Simulation summary

crystal & system & method & remark & maximum harmonic vibrational wavenumber of H [cm^-1] & Bader charge of the hydrogen atom [e] \\
\hline
hydrogen substituting for oxygen (H_O) in a-InGaZnO$_{4}$ at a low density of 4.75 g/cm³ & H sitting 1.57 Å from the Ga it is bonded to, first O neighbour of H at 2.73 Å, defect in the +1 charge state & DFT-r2SCAN & a learned potential made the glass; this method's wavenumbers just missed their lab check & 1883 & -0.40 \\